{"compound": "(101) surface of α-cristobalite SiO2 with Si-CH3 groups at a coverage of 4.9 nm⁻²", "system": "F atom (in F5W; bonded to W; one of 5 alike) of reacted WF6 (split into CH3F5W (with CH3 from the slab, with no bond to the surface) and F (on Si)), coverage 0.61 × 10¹⁴ cm⁻²", "method": "PBEsol ΔSCF on r²SCAN+rVV10 geometries", "remark": "its lab check passed, but had no case like this; other products may be lower", "core-level F 1s binding energy (from the vacuum level of the adsorbate-free surface, calibrated to one measured line) [eV]": 691.26}
{"compound": "Ru(0001) (clean surface)", "system": "F atom (bonded to C, and to Ru of the surface; F-C 1.48 Å, F-surface Ru 2.24 Å) of intact adsorbed hexafluorobutadiene, coverage 0.99 × 10¹⁴ cm⁻²", "method": "PBEsol ΔSCF on r²SCAN+rVV10 geometries", "remark": "its lab check passed, but had no case like this", "core-level F 1s binding energy (from the Fermi level, calibrated to one measured line) [eV]": 685.23}
{"compound": "fluorinated monoclinic HfO2(-111) with a surface F density of 18.3 × 10¹⁴ cm⁻²", "system": "surface F atom (bonded to Hf; 0.5 Å below the adsorbate-free surface's top heavy atom) beside intact adsorbed EtSH, coverage 0.76 × 10¹⁴ cm⁻²", "method": "r²SCAN ΔSCF on r²SCAN+rVV10 geometries", "remark": "its lab check passed, but had no case like this; the surface is metastable, as it has a lower form; a bond of the surface opens", "core-level F 1s binding energy (from the vacuum level of the adsorbate-free surface, calibrated to one measured line) [eV]": 691.16}
{"compound": "NH2/NH-terminated a-Si3N4 (4.3 NH2 nm⁻², 4.3 NH nm⁻²)", "system": "F atom (bonded to Si of the surface; the lower in binding energy of 2 such) of reacted F2 (split into 2 × F (on Si)), coverage 0.86 × 10¹⁴ cm⁻²", "method": "HSE06 ΔSCF on r²SCAN+rVV10 geometries", "remark": "its lab check passed, but had no case like this; one small patch, and a learned potential made the glass; the surface is metastable, as it has a lower form; other products may be lower", "core-level F 1s binding energy (from the vacuum level of the adsorbate-free surface, calibrated to one measured line) [eV]": 689.53}